[DFT (LDA)] YSc4 in I4/m, No. 87 (remark: without LO-TO splitting): highest Γ-point phonon frequency = 194 1/cm
[DFT-r2SCAN] Hf2Ni2GaBi in Fdd2, No. 43, As replacing Bi (As(Bi)), 1 of 4 replaced: substitution energy = -1.36 eV
[DFT-PBEsol] Mg3La2Co2 in C2/m, No. 12: density of electronic states g(E) within roughly 0.2 eV on either side of the Fermi level = 0.845 states/eV per atom, near-EF spin polarization = -0.14 %, max. atomic spin moment ms = 0.448 μB
[DFT-r2SCAN] HfZrAl4 in F-43m, No. 216, W replacing Zr (W(Zr)), 1 of 4 replaced: lattice parameter along the a axis = 7.406 Å, average nearest-neighbor distance at the 16-coordinate dopant site = 3.078 Å, ΔV_atom/V_atom = -2.435 %